DFT results

Formula & Space group & Theory & Result \\
\hline
TaOBrCl2 & C2/m & HSE06 hybrid DFT & computed E_gap 3.75 eV \\
Fr2SiB4O9 & C2 & r2SCAN shifted to the HSE06 gap & optical absorption edge at 1 μm⁻¹ (direct transitions only) 7.00 eV; computed excess of the optical onset over the energy gap 0.96 eV; optical absorption edge at 10 μm⁻¹ (direct transitions only) 8.26 eV; direct-transition absorption coefficient α(589 nm) 0.00 per μm; ideal solar cell efficiency η (thickness L = 0.5 μm, direct absorption) 0.0 % \\
HfTiNi4Al2 & P4/mmm & r2SCAN meta-GGA & N(EF) including spin-orbit coupling 0.69 per eV per atom; spin-orbit-corrected cohesive energy E_coh 5.15 eV atom⁻¹ \\
vimsite (CaB2O2(OH)4) & - & r2SCAN meta-GGA & C11 147 GPa; C12 39.0 GPa; C13 32.3 GPa; C22 111 GPa; C23 60.1 GPa; C33 199 GPa \\